Calculated properties

MACE-MPA-0 (machine-learned potential) predicts that intermetallic PtZn7Ni (#42) (cell parameters taken from PtZn7Ag) has a G_Hill of 21.00 GPa, an E_Hill of 57.02 GPa, a ν (Hill average) of 0.358, a polycrystalline longitudinal sound velocity of 3.280 km s⁻¹, an aggregate shear-wave velocity V_S of 1.545 km s⁻¹ and a Θ_D (elastic) of 210.3 K. DFT-PBEsol gives the scandium yttrium selenide ScYSe3 (#11) (cell parameters taken from ScBiSe3) a G_Hill of 17.45 GPa, an E_Hill of 43.83 GPa, a ν (Hill average) of 0.256, a polycrystalline longitudinal sound velocity of 3.423 km s⁻¹ and an aggregate shear-wave velocity V_S of 1.960 km s⁻¹. SevenNet-0 (machine-learned potential) gives Pd3GeSe5 (R3) a G_Hill of 8.92 GPa, an E_Hill of 25.78 GPa, a C11 of 96.75 GPa, a C12 of 72.81 GPa, a C13 of 68.14 GPa and a C33 of 85.77 GPa. EAM (force field) gives Co3Pd4Ni (Pmm2) a G_Hill of 47.53 GPa, an E_Hill of 130.6 GPa, a ν (Hill average) of 0.374, a polycrystalline longitudinal sound velocity of 4.754 km s⁻¹, an aggregate shear-wave velocity V_S of 2.135 km s⁻¹ and a Θ_D (elastic) of 303.7 K. PET-OMat-S (machine-learned potential) gives Cu2CdSiS4 (#40) a G_Hill of 14.56 GPa, an E_Hill of 39.94 GPa, a highest Γ-point phonon frequency of the simulation cell of 487.7 cm-1, an energy relative to the I-42m ordering of 140.9 meV per atom, a ν (Hill average) of 0.372 and a polycrystalline longitudinal sound velocity of 4.223 km s⁻¹. PET-MAD-S 1.6+D3(BJ) (machine-learned potential) gives CsClF6 (#148) a G_Hill of 7.16 GPa, an E_Hill of 19.05 GPa, a C11 of 37.00 GPa, a C12 of 12.95 GPa, a C13 of 6.30 GPa and a C33 of 44.20 GPa. DFT-PBEsol predicts that the cesium zinc iridium chloride CsZnIrCl6 (#149) has a G_Hill of 9.07 GPa, an E_Hill of 23.83 GPa, a C11 of 43.13 GPa, a C12 of 18.57 GPa and a C13 of 12.33 GPa. optB88-vdW predicts that strontia (#194) has a G_Hill of 23.75 GPa, an E_Hill of 64.44 GPa, a ΔE relative to the B1 phase of 120.8 meV per atom, an aggregate shear-wave velocity V_S of 2.379 km s⁻¹ and a Θ_D (elastic) of 291.2 K. Experiment gives SrO (cubic, Fm-3m) a shear modulus of 59 GPa (polycrystal, 293 K) and a Young's modulus of 143 GPa (polycrystal, 293 K, isotropic average from single-crystal data). Experiment gives SrO (phase not stated) a transverse speed of sound of 3.584 km/s (80 K, Hill average of single-crystal elastic constants). Experiment gives SrO (rock salt, Fm-3m) a Debye temperature of 446 K (calorimetric, from very high temperature heat capacity). SevenNet-l3i5 (machine-learned potential) predicts that ordered CdGeP0.5As1.5 (#5) has a G_Hill of 19.37 GPa, an E_Hill of 52.02 GPa, a ν (Hill average) of 0.343, a polycrystalline longitudinal sound velocity of 3.992 km s⁻¹, an aggregate shear-wave velocity V_S of 1.950 km s⁻¹ and a Θ_D (elastic) of 221.6 K. PET-OMat-S (machine-learned potential) gives intermetallic RuRh2Al3 (#123) a G_Hill of 110.6 GPa, an E_Hill of 278.1 GPa, a C11 of 340.8 GPa, a C12 of 113.1 GPa, a C13 of 117.9 GPa and a C33 of 344.0 GPa. PET-OMat-S+D3(BJ) (machine-learned potential) gives ordered CuAlS0.5Se1.5 (#1) a G_Hill of 29.34 GPa, an E_Hill of 78.02 GPa, a ν (Hill average) of 0.329, a polycrystalline longitudinal sound velocity of 5.020 km s⁻¹, an aggregate shear-wave velocity V_S of 2.532 km s⁻¹ and a Θ_D (elastic) of 309.3 K. SevenNet-0 (machine-learned potential) gives Ta4Ru3Co (I4/mmm) a G_Hill of 19.44 GPa, an E_Hill of 56.25 GPa, a C11 of 233.5 GPa, a C12 of 122.2 GPa, a C13 of 170.2 GPa and a C33 of 185.7 GPa. MACE-MPA-0 (machine-learned potential) predicts that intermetallic Sc2Rh4CdAl (#123) has a G_Hill of 65.98 GPa, an E_Hill of 173.1 GPa, a C11 of 253.4 GPa, a C12 of 84.66 GPa, a C13 of 127.6 GPa and a C33 of 195.1 GPa. GAM predicts that the ruthenium germanide Ru3Ge (#225) (remark: doubtful: the cell is unstable against strain in DFT) has a G_Hill of 56.91 GPa, an E_Hill of 156.8 GPa, a C11 of 224.8 GPa, a C12 of 206.8 GPa, a C44 of 149.4 GPa and a ν (Hill average) of 0.377. MACE-MPA-0 (machine-learned potential) predicts that Ti2Co7 (C2/m) has a G_Hill of 61.90 GPa, an E_Hill of 169.0 GPa, a ν (Hill average) of 0.365, a polycrystalline longitudinal sound velocity of 6.112 km s⁻¹, an aggregate shear-wave velocity V_S of 2.817 km s⁻¹ and a Θ_D (elastic) of 412.4 K. EAM (force field) gives Cu5Al4 (I4/mmm) a G_Hill of 64.94 GPa, an E_Hill of 172.6 GPa, a C11 of 300.4 GPa, a C12 of 71.87 GPa, a C13 of 145.0 GPa and a C33 of 196.2 GPa. r2SCAN+rVV10 gives 2H-vanadium(IV) telluride a G_Hill of 18.83 GPa, an E_Hill of 47.53 GPa, a maximum site-projected spin moment of 1.267 Bohr magnetons, an E − E_1T of 27.71 meV per atom and a ν (Hill average) of 0.262. SevenNet-l3i5 (machine-learned potential) predicts that intermetallic ReRu3Co2 (#38) has a G_Hill of 70.68 GPa, an E_Hill of 195.8 GPa, a ν (Hill average) of 0.385, a polycrystalline longitudinal sound velocity of 5.455 km s⁻¹, an aggregate shear-wave velocity V_S of 2.361 km s⁻¹ and a Θ_D (elastic) of 335.5 K. PET-OMat-S (machine-learned potential) predicts that the platinum molybdenum silicide PtMo2Si2 (#12) has a G_Hill of 46.23 GPa, an E_Hill of 129.1 GPa, a ν (Hill average) of 0.396, a polycrystalline longitudinal sound velocity of 5.196 km s⁻¹, an aggregate shear-wave velocity V_S of 2.158 km s⁻¹ and a Θ_D (elastic) of 295.9 K. PET-MAD-S 1.6 (machine-learned potential) predicts that Ag2ScAsSe4 (#74) has a G_Hill of 24.48 GPa, an E_Hill of 65.76 GPa, a ν (Hill average) of 0.343, a polycrystalline longitudinal sound velocity of 4.065 km s⁻¹, an aggregate shear-wave velocity V_S of 1.988 km s⁻¹ and a Θ_D (elastic) of 237.9 K. MACE-MPA-0 (machine-learned potential) gives the cadmium aluminum carbide CdAl2C (#194) (cell parameters taken from GaAl2C) a G_Hill of 43.69 GPa, an E_Hill of 118.2 GPa, a C11 of 203.3 GPa, a C12 of 97.71 GPa, a C13 of 85.90 GPa and a C33 of 261.8 GPa. PET-OMAD-S (machine-learned potential) gives intermetallic TaZrInAl (#99) a G_Hill of 53.15 GPa, an E_Hill of 139.6 GPa, a C11 of 220.5 GPa, a C12 of 54.51 GPa, a C13 of 100.3 GPa and a C33 of 168.9 GPa. PET-OMAD-S (machine-learned potential) predicts that ordered Sn0.5Ge0.5InP2 (#42) has a G_Hill of 26.07 GPa, an E_Hill of 66.99 GPa, a ν (Hill average) of 0.285, a polycrystalline longitudinal sound velocity of 4.256 km s⁻¹, an aggregate shear-wave velocity V_S of 2.334 km s⁻¹ and a Θ_D (elastic) of 270.0 K. PET-OMat-S (machine-learned potential) predicts that InGa6As4Sb3 (#8) has a G_Hill of 30.68 GPa, an E_Hill of 76.35 GPa, a ν (Hill average) of 0.244, an empirically estimated Vickers hardness of 4.633 GPa, a polycrystalline longitudinal sound velocity of 4.162 km s⁻¹ and an aggregate shear-wave velocity V_S of 2.422 km s⁻¹.